Simulation summary

| crystal | system | theory | remark | result |
|---|---|---|---|---|
| HF-modified H-Si(111) (originally one H on each top Si, 1.7 HF/nm² added) | recoil ejection of Si from the surface, kick along the outward normal to the Si atom and not to its ligands, which has 1 Si-Si, 2 Si-F and 1 Si-H bonds to the surface or its ligands and lies 0.65 Å below the highest atom, 1.15 nm² cell at 0 K, one trajectory after a recoil of 5.19 eV, the departing fragment being the kicked atoms with any ligands that hung on them, less any that have broken away | r²SCAN molecular dynamics | may be off, as the trajectory didn't conserve energy well | force pulling the departing fragment back at t = 21.96 fs 1.48 eV/Å; force pulling the departing fragment back at t = 49.67 fs 0.58 eV/Å; force pulling the departing fragment back at t = 81.43 fs 0.43 eV/Å; force pulling the departing fragment back at t = 118 fs 0.54 eV/Å |
| a-HfO2 with 6.7 OH nm⁻² | recoil ejection of Hf(OH) from the surface, simulated at 0 K in a 1.19 nm² cell, one trajectory: Hf(OH) (6 Hf-O bonds to the surface, Hf 2.22 Å below the highest atom) kicked as a whole along the outward normal with 14.71 eV, the departing fragment being the kicked atoms plus any ligands held on them, less any that have broken away | r²SCAN molecular dynamics | may be off, as the trajectory didn't conserve energy well; a learned potential made the glass | force pulling the departing fragment back at t = 146.52 fs 0.75 eV/Å; force pulling the departing fragment back at t = 181.93 fs -1.53 eV/Å; force pulling the departing fragment back at t = 214.24 fs 1.17 eV/Å; force pulling the departing fragment back at t = 248.78 fs -1.31 eV/Å |